crystal & system & theory & result \\
\hline
the reaction Ru(CH2CHCHCH2)(PhEt)* → Ru(cyclo[C(CHCH3)CHCHCHCHCH])(CH2CHCHCH2)* + H* on Ru(0001) & PhEt: ethylbenzene & rev-vdW-DF2 & d(C–H) at the transition state for the bond being cleaved 1.43 Å; absolute value of the transition-state imaginary frequency, frozen slab 766 cm^-1; q$_{Bader}$(ads) at the TS -0.38 e; zero-point energy correction to the forward activation energy -0.11 eV \\
surface reaction CH$_{3}$(ads) + O(ads) → CH$_{2}$(ads) + OH(ads) on Mo(321) & - & rev-vdW-DF2 & d(C–H) at the transition state for the bond being cleaved 1.62 Å; TS H···O distance (bond formation) 1.19 Å; absolute value of the transition-state imaginary frequency, frozen slab 1366 cm^-1; q$_{Bader}$(ads) at the TS -1.34 e; zero-point energy correction to the forward activation energy -0.12 eV \\
CH$_{3}$CH$_{2}$CHC(ads) → CH$_{2}$CH$_{2}$CHC(ads) + H(ads) on the Rh(211) surface & - & rev-vdW-DF2 & d(C–H) at the transition state for the bond being cleaved 1.53 Å; absolute value of the transition-state imaginary frequency, frozen slab 852 cm^-1; q$_{Bader}$(ads) at the TS -0.36 e; zero-point energy correction to the forward activation energy -0.14 eV \\
surface reaction Ir(CH$_{2}$CHCHCH$_{2}$)(ads) + O(ads) → Ir(CH$_{2}$CHCCH$_{2}$)(ads) + OH(ads) on Ir(111) & - & rev-vdW-DF2 & d(C–H) at the transition state for the bond being cleaved 1.49 Å; TS H···O distance (bond formation) 1.18 Å; absolute value of the transition-state imaginary frequency, frozen slab 1370 cm^-1; q$_{Bader}$(ads) at the TS -0.54 e; zero-point energy correction to the forward activation energy -0.20 eV \\